Computed values

Tl2SrSnTe4 in I-42m
functional: PET-MAD-S 1.6 (machine-learned potential)
ΔHf: -0.8 eV atom⁻¹

monoclinic CdGeAsSb in Cc, +2% biaxial strain in the (100) plane, other dimensions held
functional: DFT (PBEsol)
E_strain: 8.411 meV per atom
avg. in-plane stress (+ = tension): 2.317 GPa

Heusler NbCo2Al in Fm-3m
functional: hybrid DFT (HSE06)
net magnetic moment μ: 0.5 μB per atom
expt.: saturation moment per atom 0.338 μB (at 4.2 or 5 K)

trigonal HfZrSe2Te2 in P-3m1, +0.5% biaxial strain in the (0001) plane
functional: vdW-DF3-opt1
electronic DOS in a window of about ±0.2 eV centered on the Fermi energy: 0.261 states/eV per atom
E_strain: 0.335 meV per atom
avg. in-plane stress (+ = tension): 0.503 GPa

tetragonal Cs2AlH5 in P4/mmm
functional: SCAN
calculated Eg^dir: 3.062 eV

monoclinic Li2ThPbSe4 in P2/m
functional: DFT (r2SCAN)
mean atomic volume: 26 A^3/atom

rhombohedral BaAg4As2 in R-3m
functional: PET-OMat-S (machine-learned potential)
ΔHf: -0.3 eV atom⁻¹

MgZrZn in P4/nmm
functional: BEEF-vdW
electronic DOS in a window of about ±0.2 eV centered on the Fermi energy: 0.591 states/eV per atom

rhombohedral SrSi in R-3m, on the lattice of SrAl
functional: DFT (r2SCAN)
out-of-plane (c-axis) ρλ product: 117.2 10⁻¹⁶ Ω m²

tetragonal Cs4TlBr5 in I4, +0.5% biaxial strain in the (001) plane
functional: DFT (PBEsol)
lowest q = 0 optical phonon frequency ν_opt (minus sign if imaginary): 29.09 cm^-1
mean electronic dielectric constant ε∞: 2.965
zero-frequency electronic refractive index (directional average): 1.722
birefringence (ne − no): -0.002

rhombohedral Sr2CuZn in R3m
functional: r²SCAN+D3(BJ)
mean atomic volume: 32 A^3/atom

tetragonal Fr2CdH4 in I4/mmm, on the lattice of Fr2MgH4
functional: DFT (PBEsol)
calculated band gap Eg: 1.4 eV

rhombohedral ScInN2 in R-3m, +1.5% biaxial strain in the (0001) plane
functional: DD-r²SCANH
calculated band gap Eg: 2.2 eV

kesterite-type Cu2ZnGeTe4, +1% uniaxial strain along [100]
functional: hybrid DFT (HSE06)
calculated Eg^dir: 0.718 eV

rhombohedral LiAgTaNbO6 in R3
functional: DFT (r2SCAN)
remark: doubtful
hole effective mass (harmonic mean over directions): 1.926 mₑ

trigonal Li2TiN2 in P-3m1, +2.4% uniaxial strain along [1-100], other dimensions held
functional: PET-MAD-S 1.6+D3(BJ) (machine-learned potential)
E_strain: 5.431 meV per atom
uniaxial stress (tension positive): 8.382 GPa

monoclinic Sn2TeSe4S2 in C2
functional: hybrid DFT (HSE06)
remark: doubtful: it includes the strain energy of another functional's geometry
ΔHf: -0.2 eV atom⁻¹

TiRuCN in P-3m1
functional: DFT (r2SCAN)
ΔHf: -0.3 eV atom⁻¹

RbSnH in P21/m
functional: PBEsol on HSE06 bands + SOC
300 K electron mobility averaged over x, y and z: 263.5 cm²/Vs
μp at 300 K (isotropic average): 15.91 cm²/Vs

monoclinic Ta2Nb2Pt in Cm
functional: DFT (r2SCAN)
mean atomic volume: 17 A^3/atom

MgHfO3 in C2/m
functional: DFT (PBEsol)
ΔHf: -3.0 eV atom⁻¹

NbPd2 in I4/mmm
functional: hybrid DFT (HSE06)
remark: without LO-TO splitting
highest phonon wavenumber at q = 0 (without LO–TO splitting): 217 cm^-1

trigonal Pb5ZnS6 in P-3m1
functional: HSE12
calculated band gap Eg: 0.8 eV

orthorhombic KSrI3 in Cmcm, at 2 GPa
functional: DFT (PBEsol)
lowest q = 0 optical phonon frequency ν_opt (minus sign if imaginary): 20.55 cm^-1
mean electronic dielectric constant ε∞: 3.804
zero-frequency electronic refractive index (directional average): 1.950

wurtzite CdSe in P63mc, -1% uniaxial strain along [1-100]
functional: DFT (r2SCAN)
mean lateral strain ε_lat: 0.364 %

NiGe3Se2Te2 in Cm, on the lattice of SnGe3Se2Te2
functional: DFT (PBEsol)
electronic DOS in a window of about ±0.2 eV centered on the Fermi energy: 0.651 states/eV per atom

orthorhombic CdZn5S6 in Pmm2
functional: DFT (r2SCAN)
remark: without LO-TO splitting
highest phonon wavenumber at q = 0 (without LO–TO splitting): 335 cm^-1

W3N in P6322
functional: DFT (LDA)
ΔHf: -0.3 eV atom⁻¹

tetragonal NbPd in P4/nmm
functional: DFT (LDA)
ΔHf: -0.3 eV atom⁻¹

tetragonal LiBiOSe in P4/nmm, -1.5% biaxial strain in the (001) plane
functional: DFT (PBEsol)
mean atomic volume: 17 A^3/atom

FeRuRh10 in C2/m
functional: vdW-DF2
remark: not the ground state
electronic DOS in a window of about ±0.4 eV centered on the Fermi energy: 1.518 states/eV per atom
spin polarization around the Fermi energy: 7.01 %
largest local magnetic moment (spin contribution): 2.965 μ_B

rhombohedral Lu2In2S in R-3m
functional: DFT (PBEsol)
ρ: 8.572 g/cc
average nearest-neighbor distance: 2.682 Å
unit cell dimension a: 3.566 Å
cell length c: 32.27 Å
average nearest-neighbor distance at the 3-coordinate Lu site: 2.603 Å